Calculated properties

## boron nitride [F-43m, No. 216], primary B recoil, 4 N nearest neighbours, 184-atom supercell at 0 K, initial velocity ~3° from [110] and 38° from the vector to one of those neighbours, aimed to pass 0.1 Å from the B atom 2.5 Å ahead
r2SCAN molecular dynamics results
peak kinetic energy of the most energetic secondary recoil for a primary recoil of 74 eV: 23.6 eV
peak kinetic energy of the most energetic secondary recoil for a primary recoil of 81 eV: 27.0 eV
peak kinetic energy of the most energetic secondary recoil for a primary recoil of 88.7 eV: 31.6 eV

## tungsten(IV) sulfide, primary S recoil, 2H structure, 3-fold W coordination, 150 atoms per simulation cell, 0 K, r2SCAN+rVV10 lattice, initial velocity ≈3° from [000-1] and 128° from one of the atom's outgoing bond vectors, along a line missing the W 4.7 Å ahead by 0.2 Å
r2SCAN molecular dynamics results
peak kinetic energy of the most energetic secondary recoil for a primary recoil of 6.91 eV: 1.0 eV
peak kinetic energy of the most energetic secondary recoil for a primary recoil of 8.29 eV: 1.3 eV
peak kinetic energy of the most energetic secondary recoil for a primary recoil of 9.09 eV: 0.6 eV
peak kinetic energy of the most energetic secondary recoil for a primary recoil of 9.95 eV: 0.8 eV